Q: What does rigid-ion Morse (force field) give for ZrTiO$_4$ (space group Cm) (+2% biaxial strain in the (001) plane) (remark: doubtful)?
A: The mean atomic volume is 14.2 Å^3/atom.

Q: What does PBEsol give for NaTlIn2C2 (space group P-6m2)?
A: The DOS near E$_F$ (about ±0.2 eV) is 0.249 states/eV per atom, the modulus of rigidity (Hill average) is 19.73 GPa, the Hill-averaged Young's modulus is 52.40 GPa, the stiffness matrix element C11 is 118.9 GPa, the stiffness matrix element C12 is 77.07 GPa and the stiffness matrix element C13 is 17.70 GPa.

Task: estimate the PBE+U result for LiMnGe$_2$O$_6$ (space group C222).
Answer: total magnetic moment per atom 0.00 μB/atom

Task: estimate the PBE result for Al$_3$P$_2$As (space group P3m1) (-0.75% uniaxial strain along [1-100]).
Answer: calculated E$_g$ 1.45 eV